Calculated properties

1. Sr3Sb2O8 (R-3m), -1% biaxial strain in the (0001) plane: PBEsol energy relative to the unstrained structure 1.351 meV per atom, direction-averaged in-plane stress σip (positive for tension) -1.182 GPa
2. tetragonal HfPdAg (I4mm, #107): WC heat of formation -0.5 eV/atom
3. C4H12Br4FeP (F-43m), at 1.5 GPa: CHGNet 0.3.0+D3(BJ) (machine-learned potential) atomic volume 13 Å³ per atom
4. monoclinic C₆H₁₄S₅ (C2, #5), under 3 GPa: HSE12s theoretical smallest direct gap 5.008 eV
5. tetragonal Na₄TeO₅ (I4, #79), lattice parameters set to Ag₄TeO₅ values: HSE06 theoretical band-gap energy 3.4 eV
6. Sr4SiGeO8 (Cmmm): M06-2X theoretical smallest direct gap 8.595 eV
7. Mo3Ru2Cu3 (R32): HSE06 elastic tensor component C33 307.4 GPa, elastic tensor component C44 67.71 GPa, Hill-averaged Poisson ratio 0.338, polycrystalline longitudinal sound velocity 5.646 km/s, transverse wave speed cT in a polycrystalline solid 2.794 km/s, θD^el 389.3 K
8. B2 RhFe (Pm3̄m, #221): r2SCAN+SOC net spin moment 2.2 μB/atom [measured: saturation moment per atom = 1.85 μB (CsCl-type, polycrystal, 52.0 at.% Rh; high-temperature ferromagnetic phase, extrapolated to 0 K, magnetization)]